[r2SCAN] AlCa2GaO5 (P1): electron effective mass = 0.40 electron masses
[r2SCAN] AlCuV2 (P4/mmm), silver substitutional on copper, 1 in 8: density of states within about 0.4 eV of the Fermi level = 0.804 states/eV per atom
[PBEsol] AgB2Ba2O6 (C2/m), neutral oxygen vacancy defect (site 1 of 2), 66-atom cell, from the pure elements: formation energy = 3.2 eV
[PBEsol] WRh3 (Pm-3m), (111) surface, 11.0 Å film: work function = 5.3 eV